| formula | symmetry | system | observed | theory | remark | CBM depth below vacuum [eV] |
|---|---|---|---|---|---|---|
| ordered In0.5Sc0.25Al0.25N(010) | Cm | thickness t = 8.6 Å | - | r²SCAN | - | 3.62 |
| rh-indium(III) oxide(10-11) | - | thickness t = 9.2 Å | In2O3 (Ia-3): electron affinity = 4.5 eV | AM05 | - | 5.48 |
| I-copper tungsten sulfide | - | sheet, 4 layers thick | - | HSE03 | - | 4.08 |
| TaPO5(100) | P4/nmm | thickness t = 16.2 Å | - | GGA-PBEsol | - | 5.04 |
| ordered Mg0.5Zn0.5O(110) | P4/mmm | thickness t = 6.4 Å | - | PBEsol+U | - | 3.35 |
| WSeTe | P-3m1 | sheet, 1 layer | - | HSE06@PBE | doubtful | 2.83 |
| TiSiC2(11-20) | P3m1 | thickness t = 8.1 Å | - | GGA-PBEsol | - | 3.40 |
| Ga2SeS | P3m1 | sheet, 3 layers | - | HSE06@PBE | doubtful | 4.20 |
| Hg3ZnSe2Te2 | Cm | (010) surface, 4.4 Å film | - | r2SCAN+rVV10 | - | 3.74 |
| Sn3V2O8 | C2 | sheet, 2 layers thick | - | rev-vdW-DF2 | - | 3.71 |
| wurtzite indium phosphide(11-20) | P63mc | thickness t = 6.3 Å | InP (cubic, F-43m): electron affinity = 4.4 eV | PBE+D4 | - | 4.17 |
| RbO(100) | Immm | thickness t = 6.2 Å | - | TPSS | - | 1.07 |